Crystal	Symmetry	Case	Method	Remark	Result
CaRhZn(110) surface	Pnma, no. 62	11.1 Å film	PBEsol	-	density of states N(E) averaged over approximately EF ± 0.2 eV 0.461 states/eV per atom
BaAg3Sb2	P-1, no. 2	neutral silver vacancy (next to 7 Ag and 3 Sb), 24-atom cell, from the pure elements	HSE06	doubtful: it includes the strain energy of another functional's geometry	defect formation enthalpy ΔHf 0.30 eV
MgPb3S3Se(010) surface	Cm, no. 8	10.2 Å film	PBEsol+SOC	-	ionization energy 4.74 eV
Ti2V2Mn(101) surface	I4/mmm, no. 139	11.8 Å film	r2SCAN	-	E_vac − EF 3.47 eV
BaCaScTaO6	F-43m, no. 216	-	MACE-MPA-0 (machine-learned potential)	-	ΔEf -3.28 eV per atom
MgYPd4Sn2(11-20) surface	R-3m, no. 166	9.2 Å film	PBEsol	-	E_vac − EF 3.87 eV
HfCo5	F-43m, no. 216	-	r2SCAN	-	density of states N(E) averaged over approximately EF ± 0.4 eV 1.039 states/eV per atom; spin polarisation in the vicinity of the Fermi level -63.82 %; highest spin magnetic moment among all atomic sites 1.863 Bohr magnetons
Pd6AgSb	P4/mmm, no. 123	neutral oxygen interstitial, 32-atom cell, from the pure elements	MACE-MPA-0 (machine-learned potential)	-	defect formation enthalpy ΔHf 0.71 eV